Computed values

alpha-quartz GeO2 in No. 152, sulfur-on-oxygen substitution (SO), charge +1, spin 1/2, about C1 symmetry, nucleus: S with 2 Ge at 2.26 to 2.28 Å, part of the defect and with the most spin by DD-PBE0 on HSE06 geometries (remark: a lower, rearranged state exists; the isotropic part lacks core polarization) => ³³S hfcc a_iso 24.1 MHz, anisotropic ³³S hyperfine parameter b (A∥ = a + 2b) 84.9 MHz
GaF3(01-12) at its fivefold site, reaction Ga* + 3 F* + 2 iPrOH(g) → Ga vacancy + GaF(OiPr)2(g) + 2 HF(g) at a top Ga atom (originally bonded to 5 F), 2.01 nm² cell by HSE06-D3(BJ)//r2SCAN+rVV10 (remark: r2SCAN+rVV10 missed its lab check on which materials etch) => energy of the overall reaction per atom removed 4.59 eV
Ti(CH3)Cl3 at Al-terminated TiAl(110) (γ phase) precovered by 8.8 H per nm², 1.37 nm² cell by r2SCAN+rVV10//rev-vdW-DF2 (remark: the same calculation in rev-vdW-DF2 missed its lab check on clean surfaces; the energy of spin polarization is rev-vdW-DF2's; the slab's lower magnetic state isn't used) => binding energy to the surface (negative if bound) -2.54 eV, ΔE_ads relative to the clean surface (positive = weaker adsorption) -0.03 eV
perovskite compound GdScO3, (111) film at +2% biaxial strain, space group P21/c, pseudocubic axes a ≤ b ≤ c, single domain at 0 K and fixed strain by r2SCAN+rVV10 with PBEsol's Born charges and ε∞ (remark: not checked against measurements) => effective dielectric constant perpendicular to the film plane over a ±1 MV/cm field range 26.3, through-thickness polarization induced by a 1 MV/cm field 2.24 μC cm⁻², stored energy density U (E = 1 MV/cm, out of plane) 1.12 J/cm³